Calculated properties

Formula, Case, Theory, Result
the first transition state in the aqueous cleavage of the Ti-O bond of Ti(OH)3-OTi(OH)3 (a cluster model of TiO2) by HF, "4 further explicit waters, etchant at 1 mol/L, a path on which the metal first binds the new group; at this point: Ti-F forms", B3LYP-D4/C-PCM, Ti–O(leaving group) distance 1.896 angstrom; modulus of the imaginary frequency ω_i 100 1/cm; interatomic distance r(Ti-F) for the developing bond 2.814 angstrom; angle between the forming bond and the leaving-group bond 77 degrees
the first transition state in the aqueous cleavage of the Ti-O bond of Ti(OH)3-OSi(OH)3 (a cluster model of a silicate of Ti) by H2O2 (keeping its O-O bond), "3 further explicit waters, etchant at 1 mol/L, a path on which the metal first binds the new group; at this point: Ti-O forms", B3LYP-D4/C-PCM, Ti–O(leaving group) distance 1.813 angstrom; modulus of the imaginary frequency ω_i 57 1/cm
first transition state (TS1) along the pathway by which HBr breaks the Ti–O bond of Ti(OH)₃-OTi(OH)₃ (a cluster representing TiO₂) in water, "3 further explicit waters, etchant at 1 mol/L, its parts already together, a path on which the metal first binds the new group; at this point: Ti-Br forms", B3LYP-D4/C-PCM, Ti–O(leaving group) distance 1.894 angstrom; modulus of the imaginary frequency ω_i 57 1/cm; interatomic distance r(Ti-Br) for the developing bond 3.245 angstrom; angle between the forming bond and the leaving-group bond 81 degrees